| crystal | space group | case | method | result |
|---|---|---|---|---|
| TaMoN | P4/nmm | Lu substituting for Ta, 1 in 8 | HISS | density of states within about 0.4 eV of the Fermi energy 0.180 states/eV per atom |
| TaW3S4Se4 | Pm | bismuth-on-tungsten substitution (site 3 of 3), 1 of 6 replaced | GAM | density of states within about 0.4 eV of the Fermi energy 0.410 states/eV per atom |
| CuNiP (copper nickel phosphide) | F-43m | - | GGA-PBEsol | density of states within about 0.4 eV of the Fermi energy 0.588 states/eV per atom |
| ordered ZnGeTe0.75Se0.25 | P3m1 | - | HSE | density of states within about 0.4 eV of the Fermi energy 0.303 states/eV per atom |
| intermetallic Fe3PtPdNi3 | P4mm | neutral antisite platinum on the palladium sublattice, 32-atom supercell | GGA-PBEsol | density of states within about 0.4 eV of the Fermi energy 1.005 states/eV per atom; spin polarization ratio near the Fermi energy -41.07 %; total spin moment m_s of the cell 43.93 μB; maximum local spin moment 2.920 μB |
| intermetallic Sr2Pd4AuGa3 | P-4m2 | - | rMS-RPBEl | density of states within about 0.4 eV of the Fermi energy 0.446 states/eV per atom |
| Rh5Ge7 (rhodium germanide) | I4mm | silicon-on-germanium substitution (site 1 of 3), 1 of 21 replaced | r2SCAN+SOC | density of states within about 0.4 eV of the Fermi energy 0.393 states/eV per atom |
| AgInSe2 | R-3m | Pb substituting for In, 1 in 7 | GGA-PBEsol | density of states within about 0.4 eV of the Fermi energy 0.347 states/eV per atom |
| YPd2Si2 (yttrium palladium silicide) | I4/mmm | platinum-on-palladium substitution, x_Pt = 25% | LDA | density of states within about 0.4 eV of the Fermi energy 0.510 states/eV per atom |
| ScHfZr2N4 (scandium hafnium zirconium nitride) | P2/m | - | BEEF-vdW | density of states within about 0.4 eV of the Fermi energy 0.289 states/eV per atom |
| ordered Si0.5Ge0.25Sn0.25 | Pmm2 | arsenic-on-tin substitution (next to 2 Ge and 2 Sn), 1 of 8 replaced | optPBE-vdW | density of states within about 0.4 eV of the Fermi energy 0.171 states/eV per atom |
| L12-ordered CoPt3 | - | zirconium-on-cobalt substitution, 1 of 8 replaced | GGA-PBEsol | density of states within about 0.4 eV of the Fermi energy 1.296 states/eV per atom; spin polarization ratio near the Fermi energy -42.95 %; maximum local spin moment 2.008 μB |
| intermetallic Ag4Cu3 | R-3m | neutral silver vacancy (next to 9 Ag and 3 Cu), 28-atom supercell | GGA-PBEsol | density of states within about 0.4 eV of the Fermi energy 0.284 states/eV per atom |
| La8P3NS3 | R-3m | arsenic-on-phosphorus substitution, 1 of 6 replaced | r²SCAN | density of states within about 0.4 eV of the Fermi energy 0.605 states/eV per atom |
| Mg6LaSc | P4/mmm | neutral Mg vacancy (next to 2 La, 10 Mg and 2 Sc), 32-atom cell | GGA-PBEsol | density of states within about 0.4 eV of the Fermi energy 0.638 states/eV per atom |
| Sn3GeSi10 | Cm | neutral silicon vacancy (site 6 of 10), 42-atom supercell | GGA-PBEsol | density of states within about 0.4 eV of the Fermi energy 0.198 states/eV per atom |